Computed values

Calculations on the (109) face of tetragonal Zn2Al (space group I4/mmm) (slab: large) with the study of adsorption in BEEF-vdW (on RPBE's structures) yield a BEEF-vdW ensemble uncertainty in the Cl adsorption energy of 0.20 eV, a σ(E_ads) of OH from the BEEF-vdW ensemble of 0.31 eV and a BEEF-vdW ensemble uncertainty in the adsorption energy difference between Cl and OH of 0.21 eV.

Calculations on the (11-23) face of rhombohedral Ni4AlSi3 (space group R3) (slab: large) with the study of adsorption in BEEF-vdW (on RPBE's structures) yield a BEEF-vdW ensemble uncertainty in the Cl adsorption energy of 0.18 eV, a σ(E_ads) of OH from the BEEF-vdW ensemble of 0.22 eV and a BEEF-vdW ensemble uncertainty in the adsorption energy difference between Cl and OH of 0.12 eV.

With the study of adsorption in BEEF-vdW (on RPBE's structures), we obtain for the (121) face of alpha-TiCu4 (slab: large) a BEEF-vdW ensemble uncertainty in the Cl adsorption energy of 0.16 eV, a σ(E_ads) of OH from the BEEF-vdW ensemble of 0.19 eV and a BEEF-vdW ensemble uncertainty in the adsorption energy difference between Cl and OH of 0.08 eV.

Calculations on the (111) surface of CoBe2Al4 (space group Cmcm) (slab: large) with the study of adsorption in BEEF-vdW (on RPBE's structures) yield a BEEF-vdW ensemble uncertainty in the Cl adsorption energy of 0.18 eV, a σ(E_ads) of OH from the BEEF-vdW ensemble of 0.30 eV and a BEEF-vdW ensemble uncertainty in the adsorption energy difference between Cl and OH of 0.15 eV.

With the study of adsorption in BEEF-vdW (on RPBE's structures), we obtain for the (0001) face of hexagonal Ti2AlB6 (space group P6/mmm) (slab: large) a BEEF-vdW ensemble uncertainty in the Cl adsorption energy of 0.16 eV, a σ(E_ads) of OH from the BEEF-vdW ensemble of 0.21 eV and a BEEF-vdW ensemble uncertainty in the adsorption energy difference between Cl and OH of 0.07 eV.